Simulation summary

MS2 predicts that MoTa3Nb2C3 (P3m1) (remark: doubtful) has an electronic DOS in a window of about ±0.2 eV centered on the Fermi energy of 0.334 states/eV per atom.

DFT-PBEsol gives Ag2Cu3Al2 (C2/m) a volume of 14 Å³/atom.

r²SCAN+rVV10 gives NbCu5 (Cmmm) a formation energy per atom of 0.1 eV/atom.

DFT (LDA) predicts that CdGaSbS (R3m, rhombohedral) has a volume of 26 Å³/atom.

DFT (r2SCAN) predicts that LaYTl2S4 (P2/m, monoclinic) has an ε∞ (isotropic average) of 6.397 and a directionally averaged long-wavelength refractive index of 2.529.

HISS gives Ca3Zn (Pm-3m) (on the lattice of Ca3Mg) a calculated band gap of 0.0 eV.

DFT (LDA) gives ScGeSbTe4 (R3m) a lowest zone-center optical phonon frequency (negative if imaginary) of 39.39 cm^-1.

r²SCAN+D3(BJ)-ATM gives La2LuScO6 (P-6m2) (remark: without LO-TO splitting) a highest optical phonon frequency at Γ of 655 cm^-1.

DSH predicts that C2F4 (P21/c, monoclinic) (at 1 GPa) has a calculated min. direct gap of 9.895 eV.

DFT-PBEsol gives ε-Cu3Sn (Pmmn, orthorhombic) (-1.2% biaxial strain in the (010) plane) (remark: without LO-TO splitting) a highest optical phonon frequency at Γ of 234 cm^-1.

SevenNet-l3i5 (machine-learned potential) predicts that Rb2O (R-3m, rhombohedral) has a formation energy per atom of -0.9 eV/atom. In experiments on Rb2O (antifluorite, Fm-3m), the formation enthalpy is -330 kJ/mol, or -1.14 eV/atom (298 K).

r²SCAN+D3(BJ)-ATM gives Na7TaO6 (R3, rhombohedral) a total (electronic + ionic) dielectric constant of 11.

r²SCAN+D3(BJ) gives 2H-WSe2 (+1% uniaxial strain along [11-20]) a strain energy per atom of 1.158 meV/atom and a σ (uniaxial, tension positive) of 1.850 GPa.

DFT-PBEsol predicts that CdNi2AuN (P4/mmm, tetragonal) has a formation energy per atom of 0.1 eV/atom.

MS2 predicts that W5Fe (P4/mmm, tetragonal) has a magnetic moment of 0.3 μB/atom.

HISS predicts that LaAl2Si2 (P-3m1, trigonal) has a volume of 22 Å³/atom.

DFT-PBEsol predicts that Ba2CaAu (P4/mmm, tetragonal) has a Debye temperature ΘD from the average sound velocity of 135.6 K.

PET-OMat-S+D3(BJ) (machine-learned potential) gives Al3NP2 (P3m1, trigonal) a bulk modulus of 101 GPa.

hybrid DFT (HSE06) gives In2AlGaN3As (Cm, monoclinic) a volume of 16 Å³/atom.

HSE06+D3(BJ) gives Au2BrI (P-421m, tetragonal) a volume of 29 Å³/atom.

DFT (LDA) predicts that Ca3Au2 (P-3m1, trigonal) has a calculated band gap of 0.0 eV.

hybrid DFT (HSE06) predicts that PdAlO2 (P63/mmc) (on the lattice of PdGaO2) has an electronic DOS in a window of about ±0.2 eV centered on the Fermi energy of 0.085 states/eV per atom.

DFT-PBEsol gives RbLiMgTe2 (I-4m2, tetragonal) a directionally averaged long-wavelength refractive index of 2.252 and a birefringence Δn (ne − no) of -0.068.

hybrid DFT (HSE06) predicts that MgLuAlO4 (Imma, orthorhombic) has a lowest zone-center optical phonon frequency (negative if imaginary) of 76.83 cm^-1.